crystal, symmetry, system, method, remark, result
Ba4SiGeTe4Se4, Pm, -, r2SCAN+rVV10, -, mean atomic volume 33.6 A^3/atom
SrSnSe2, R-3m, -, LDA, -, wavenumber of the lowest-lying optical phonon at the Brillouin zone centre (negative if imaginary) 69.82 cm⁻¹
Ca2MgAl2Se6, P1, -, r2SCAN, -, CBM effective mass 0.36 m_0
HfZr3Ga4, Cm, -, PBEsol, -, DOS within ~0.2 eV of EF 0.581 states/eV per atom; Hill shear modulus 75.31 GPa; Hill-averaged Young's modulus 188.6 GPa; Poisson's ratio from the Hill-averaged bulk and shear moduli 0.252; polycrystalline P-wave velocity 5.276 km s⁻¹; polycrystalline transverse sound velocity 3.038 km s⁻¹
RbPtH2, Cmcm, -, r2SCAN, -, computed energy band gap 0.00 eV
MgNiPd2, P4/mmm, -, PET-OMat-S (machine-learned potential), -, formation energy per atom -0.37 eV atom⁻¹
Na2LiN9, C2/m, -, r2SCAN, -, orientationally averaged effective hole mass (harmonic average) 2.195 m_0; maximum phonon frequency at Γ (simulation cell) 2199 cm⁻¹; NaN3–LiN3 mixing energy (R-3m endmembers as reference) 6.369 meV/atom
SrFeCoSi2, I-4m2, (001) in-plane biaxial strain of +0.75%, r2SCAN, -, wavenumber of the lowest-lying optical phonon at the Brillouin zone centre (negative if imaginary) 148.9 cm⁻¹
KCdP, P4/nmm, -, r2SCAN, without LO-TO splitting, highest phonon wavenumber at q = 0 (without LO–TO splitting) 254 cm⁻¹
HfAlC2, P4/mmm, -2.4% [001] uniaxial strain, PBEsol, -, wavenumber of the lowest-lying optical phonon at the Brillouin zone centre (negative if imaginary) 188.9 cm⁻¹
CuAgHgSiTe4, I-4, -, r2SCAN, -, formation energy per atom -0.14 eV atom⁻¹
Zr3ScAg4, I4mm, -, PBEsol, -, C33 150.6 GPa; C44 74.50 GPa; Poisson's ratio from the Hill-averaged bulk and shear moduli 0.303; polycrystalline P-wave velocity 4.714 km s⁻¹; polycrystalline transverse sound velocity 2.505 km s⁻¹; Debye temperature from elastic constants 310.6 K
CdSnO3, C2/m, -, r2SCAN+rVV10, -, formation energy per atom -1.61 eV atom⁻¹
MgZn2SeTe2, P3m1, -, PET-OMAD-S (machine-learned potential), -, mean atomic volume 27.6 A^3/atom
KAuCl2, C2/m, -, PBEsol, -, cell parameter a 8.587 Å; unit-cell edge length b 4.957 Å; unit-cell parameter c 7.628 Å; D_calc 3.387 g/cc; mean NN distance 2.474 Å; ⟨dNN⟩ for Cl 2.253 Å
SbAlO2S, P4mm, -, LAK, -, formation energy per atom -1.76 eV atom⁻¹